CaMg2S3 (C2/c)
functional: optB88-vdW
remark: doubtful: it includes the strain energy of another functional's geometry
energy relative to the Immm ordering: -1.545 meV/atom

Ca2CdO3 (C2/m)
functional: DFT-LDA
remark: doubtful: it includes the strain energy of another functional's geometry
energy relative to the Immm ordering: 1.363 meV/atom

CaMg2CdTe3Se (Fmm2)
functional: PET-OMat-S (machine-learned potential)
energy relative to the Immm ordering: 18.24 meV/atom

Sn2GeSe3 (C2/c)
functional: DFT (r2SCAN)
energy relative to the Immm ordering: -1.665 meV/atom

NaIn2Br3 (Immm), Imm2 order
functional: SevenNet-l3i5 (machine-learned potential)
energy relative to the Immm ordering: 0.000 meV/atom